Calculated properties

La1 O1 Sb1 Zn1 (space group P4/nmm); DFT (r2SCAN); density: 6.62 g/cm³; energy above competing phases: -70 meV/atom; cohesive energy: 4.64 eV/atom
Ca1 O3 Si1 (space group C2/c); DFT (r2SCAN); density: 3.09 g/cm³; energy above competing phases: 41 meV/atom; cohesive energy: 6.29 eV/atom [observed: Ca1 O3 Si1 (wollastonite, triclinic, P-1): density 2.905 g/cm³]